Formula  Space group  System  Theory  Remark  Result
triclinic RbO₈  P1̄  -  r²SCAN+D3(BJ)  -  formation energy from the elements -0.28 eV/atom
SrRh4Ga6  P-6m2  neutral Rh interstitial, 33-atom cell, from the pure elements  hybrid DFT (HSE06)  doubtful: it includes the strain energy of another functional's geometry  energy of formation 1.36 eV
tetragonal ZrMoAl₆  P4/mmm  substitutional Y on the Zr site (Y_Zr), site fraction 1/4  DFT (r2SCAN)  -  near-Fermi-level density of states (DOS, window half-width ≈ 0.4 eV) 0.330 states/eV per atom
trigonal HgTe  P3₂21  substitutional Al on the Hg site (Al_Hg), site fraction 1/12  DFT (PBEsol)  -  ΔE_sub -0.16 eV
monoclinic Ba₂SrSn₂Sb₄ (010) surface  C2/m  10.7 Å thick film  DFT (PBEsol)  -  calculated energy band gap 0.00 eV
rhombohedral TaW  R3  -  DFT (r2SCAN)  -  near-Fermi-level density of states (DOS, window half-width ≈ 0.4 eV) 0.835 states/eV per atom; ΔE_mix vs. Pm3̄n Ta and Pm3̄n W -7.674 meV/atom
monoclinic Sc₃AsSe₂  C2/m  -  DFT (PBEsol)  -  Debye characteristic temperature from elastic data 388.0 K
orthorhombic Pb₄Sn₄Se₅STe₂  Fmm2  -  DFT (r2SCAN)  -  average bond length from Se to its 6 closest atoms 3.091 Å
monoclinic Bi₄As₄Se₈TeS₃  Pm  -  r²SCAN+D3(BJ)  doubtful: it includes the strain energy of another functional's geometry  formation energy from the elements -0.22 eV/atom
tetragonal Rh₅Ni (110) surface  P4/mmm  5.7 Å thick film  HSE12  doubtful: it includes the strain energy of another functional's geometry  E_surf 2.63 J/m²
HfZrCu6  R-3  (11-20) surface, 3.7 Å film  DFT (r2SCAN)  -  work function Φ 4.69 eV
Ba2ZnNAs  P21/m  -  DFT (r2SCAN)  -  hole eff. mass (directional harmonic avg.) 0.315 m_0